Formula, Space group, Functional, Remark, Result
V4O7F5, P1, r²SCAN+U and HSE06, -, electronic contribution to the dielectric constant 4.03; ionic dielectric constant ε_ion 13.8; refraction index 2.01; Δn 0.234; sub-gap reflectivity R 0.112; electronic part of the polarisability (αel) 23.7 Å³ per formula unit
InGeO3, P-31m, DFT (r2SCAN), -, highest lattice vibrational frequency 773 cm⁻¹; first moment of the normalized phonon density of states 358 cm⁻¹; first-moment Debye temperature 687 K; max. phononic bandgap width 150 cm⁻¹; zero-point vibrational energy (ZPVE) 66.6 meV per atom; specific heat at constant volume at 298 K 0.404 J/g·K
Y2Si2O7, P21/m, DFT (r2SCAN), -, static dielectric constant 12.3
O₆SnSr₂Ti, #12, DFT (r2SCAN), -, E_hull 8 meV per atom; cohesive energy 5.82 eV/atom; calculated density 5.78 g/cc; energy of formation including the spin-orbit interaction -2.958 eV/atom
Ag₃Se₄V, #215, r²SCAN+rVV10 and r²SCAN, -, maximum longitudinal piezoelectric modulus e 0.13 C/m2; maximum d33 over all directions 14.5 pC/N; highest shear-mode piezoelectric charge coefficient 25.1 pC/N; hydrostatic charge coefficient dh (absolute value) 0.0 pC/N; piezoelectric voltage constant g33 maximized over crystal orientation 229 mV m/N; max. thickness-mode k² 0.9 %
AgInSe₂, #166, DFT (r2SCAN), -, elastic compliance sum S11 + S12 at 0 K 9.26 1/TPa; 0 K compliance matrix element S13 -4.81 1/TPa; 0 K compliance matrix element S33 16.1 1/TPa
Cu₄Te₄Ti, #121, DFT (r2SCAN), -, average self-force constant of Cu 69 N/m; average self-force constant of Ti 183 N/m; average self-force constant of Te 136 N/m
F₄MoN₂, #2, r²SCAN+U+rVV10, without LO-TO splitting, highest optical phonon frequency at Γ 2413 cm⁻¹